We ran r²SCAN-D4/SMD//B3LYP-D4 on Si–Si bond scission by HF2⁻ in water for the silicon model cluster Si(SiH3)F2–SiH3 (3 additional explicit water molecules, 1 M etchant, associative mechanism) (remark: this method missed its lab check; in ωB97M-V/SMD it lies below a neighboring minimum, so is no barrier from that side; the vibrations don't confirm a saddle) and found that its activation free energy from the separated reactants to the first transition state (Si–F bond formation) at 25 °C is 17.0 kJ mol⁻¹.